DFT results

With RPBE + transition-state theory with r2SCAN vibrations, we obtain for RhSi (space group P213) (stoichiometric crystal) (remark: the same calculation in r2SCAN missed its lab check on diffusion in compounds; a lower path may exist) a local Arrhenius slope at 300 °C, as an activation energy, of the net-transport (not tracer) diffusivity of Rh of 3.06 eV, a lg D of Rh at 100 °C, mass-transport diffusivity rather than tracer diffusivity, D in cm² s⁻¹ of -41.3, a lg D of Rh at 300 °C, mass-transport diffusivity rather than tracer diffusivity, D in cm² s⁻¹ of -26.9 and a lg D of Rh at 400 °C, mass-transport diffusivity rather than tracer diffusivity, D in cm² s⁻¹ of -22.9.